formula & symmetry & case & method & remark & result \\
\hline
AsFLiN & No. 160 & - & PW91 & - & m$_{e}$* 0.64 m₀ \\
γ-TiCu & P4/nmm & +0.75% uniaxial strain along [110] & DFT (PBEsol) & doubtful: the cell may not be fully relaxed & tension-positive uniaxial stress 1.181 GPa \\
AsIn$_{3}$P$_{2}$ & No. 44 & - & DFT (r2SCAN) & - & harmonic mean of the directional hole effective masses 0.126 m₀ \\
Cd$_{2}$HgMgTe$_{4}$ & No. 6 & -0.75% uniaxial strain along [010] & DFT (PBEsol) & - & cell parameter a 6.497 Å; length of lattice vector b 4.563 Å; cell length c 9.179 Å; volumetric mass density 5.859 g/cc; mean nearest-neighbor separation 2.798 Å; shortest Hg–X distance (X in the first shell) 2.817 Å \\
1T-iridium ditelluride & - & - & r2SCAN+rVV10 & - & density of electronic states g(E) within roughly 0.2 eV on either side of the Fermi level 0.555 states/eV per atom; average band velocity magnitude at E$_{F}$ 5.881 10⁵ m/s \\
AgAl$_{2}$Cu & No. 25 & - & DFT (PBE) & without LO-TO splitting & highest Γ-point phonon frequency 308 cm^-1 \\
GeO$_{4}$Si & No. 65 & +3% biaxial strain in the (001) plane & DFT (r2SCAN) & - & calculated bandgap energy 3.48 eV \\
CuO$_{4}$Sn$_{3}$ & No. 99 & at 1.5 GPa & DFT (r2SCAN) & - & density of electronic states g(E) within roughly 0.2 eV on either side of the Fermi level 0.197 states/eV per atom \\
rock-salt silver(I) chloride & No. 225 & +2.4% biaxial strain in the (111) plane, other dimensions held & MACE-MPA-0 (machine-learned potential) & - & softest optical mode frequency at q = 0 (negative if unstable) 60.92 cm^-1 \\
Sn2SSe & R-3m & R-3m order with 12% unlike pairs & DFT (PBEsol) & - & formation energy from the elements -0.45 eV/atom \\
Cd$_{6}$SSe$_{2}$Te$_{3}$ & No. 12 & - & PET-OMat-S (machine-learned potential) & - & softest optical mode frequency at q = 0 (negative if unstable) -39.83 cm^-1 \\
Al$_{2}$Ga & No. 164 & +2.4% biaxial strain in the (0001) plane & DFT (r2SCAN) & doubtful: the k-mesh, or the interpolation on it, may be too coarse & cell volume per atom 16.6 Å3/atom \\